DFT results

SrMg₅Ge₂ (#71) (anion: Ge) was studied in r2SCAN, where its hydrolysis energy (forming GeH₄) equals -2.39 eV per H₂O.